{"compound": "MnFeCo₄Ga₂", "space_group": "R3m", "system": "+1.2% equibiaxial strain in (112̄0)", "method": "DFT-PBEsol", "calculated VBM–CBM gap [eV]": 0.0}
{"compound": "MnGe", "space_group": "P6/mmm", "method": "DFT-PBEsol", "DOS within ~0.2 eV of EF [states/eV per atom]": 0.714, "spin polarization near EF [%]": 27.19, "G_VRH [GPa]": 91.26, "VRH-averaged elastic modulus E [GPa]": 225.0, "elastic modulus C11 [GPa]": 258.1, "elastic modulus C12 [GPa]": 82.62}
{"compound": "Au2CdSiSe4", "space_group": "I-42m", "method": "DFT-HSE06", "calculated VBM–CBM gap [eV]": 0.4}
{"compound": "Ca2Ni6SiC", "space_group": "R-3m", "method": "N12", "remark": "doubtful: it includes the strain energy of another functional's geometry", "enthalpy of formation [eV atom⁻¹]": -0.3}
{"compound": "ordered Hf₀.₇₅Ti₀.₂₅Se₂", "system": "atomically thin sheet", "method": "DFT-HSE06", "VBM depth below vacuum [eV]": 6.0}
{"compound": "Nb4Mo2Si3Ge", "space_group": "Cm", "method": "HISS", "calculated VBM–CBM gap [eV]": 0.0}
{"compound": "Hf2PtNiSi4", "space_group": "Pm", "system": "+1.5% biaxial strain in the (001) plane", "method": "AM05", "mean atomic volume [A^3/atom]": 15}
{"compound": "cubic perovskite SrTaO3", "space_group": "Pm-3m", "system": "+1.5% biaxial strain in the (110) plane", "method": "DFT-PBEsol", "mean atomic volume [A^3/atom]": 13}
{"compound": "Ni3Sn-type Ni₃In", "system": "+3% equibiaxial strain in (0001)", "method": "DFT-r2SCAN", "magnetic moment [μB/atom]": 0.2}
{"compound": "Ag₁₂Al₅In", "space_group": "P6̄2m", "method": "HISS", "DOS within ~0.4 eV of EF [states/eV per atom]": 0.230}
{"compound": "Ti₇AlN₂", "space_group": "Fm3̄m", "method": "DFT-HSE06", "DOS within ~0.2 eV of EF [states/eV per atom]": 0.854}
{"compound": "CsGaBr₆", "space_group": "P1", "method": "SCAN", "remark": "doubtful", "average electron effective mass [mₑ]": 2.66}
{"compound": "Ru3Pt2Ni", "space_group": "P3m1", "method": "OFR2", "DOS within ~0.2 eV of EF [states/eV per atom]": 1.266}
{"compound": "Al4CO4", "space_group": "Cmc21", "system": "+6.75% shear strain between [010] and [100]", "method": "evGW0@r2SCAN", "calculated smallest direct gap [eV]": 6.363, "median of the energy distribution of optical transitions [eV]": 12.02}
{"compound": "Cd₂Mg₆S₅Te₃", "space_group": "P3m1", "method": "TASK", "average electron effective mass [mₑ]": 0.40}
{"compound": "In₃GaAl₆As₆Sb₄", "space_group": "C2", "method": "sX-LDA", "calculated VBM–CBM gap [eV]": 1.0}
{"compound": "Ag₂MgCl₂Br₂", "space_group": "Cmmm", "method": "DFT-PBEsol", "minimum optical phonon frequency ω_min at the Γ point (imaginary modes negative) [cm^-1]": 41.05}
{"compound": "K₂MnFeC₆N₆", "space_group": "Fm3̄m", "method": "DFT-PBEsol", "minimum optical phonon frequency ω_min at the Γ point (imaginary modes negative) [cm^-1]": -40.42}
{"compound": "Ag₈Al", "space_group": "I4/mmm", "method": "EAM (force field)", "mean atomic volume [A^3/atom]": 17}
{"compound": "chalcopyrite copper gallium disulfide", "system": "under uniaxial strain of -1% in the [110] direction", "method": "CHGNet 0.3.0 (machine-learned potential)", "strain energy [meV atom⁻¹]": 0.251, "uniaxial stress (tension positive) [GPa]": -0.352}
{"compound": "SrAgSn", "space_group": "P6̄2m", "method": "r2SCAN+SOC", "enthalpy of formation [eV atom⁻¹]": -0.5}
{"compound": "CScMo", "space_group": "P3m1", "method": "DFT-PBEsol", "enthalpy of formation [eV atom⁻¹]": -0.3}
{"compound": "GeSbTe₃", "space_group": "P2₁/m", "system": "shear strain of +2.25% between the [010] and [100] directions", "method": "SCAN+rVV10", "remark": "doubtful", "DOS within ~0.2 eV of EF [states/eV per atom]": 0.541}
{"compound": "Y₆Ag₄AlGa", "space_group": "C2/m", "method": "DFT (LDA)", "DOS within ~0.4 eV of EF [states/eV per atom]": 0.888}